First-principles data

compound	space group	functional	formation energy [eV per atom]
Zr3TaC4	Pm-3m	r2SCAN+D3(BJ)-ATM	-1.0
Mg6SiSn2	Immm, orthorhombic	PET-OMAD-S (machine-learned potential)	-0.2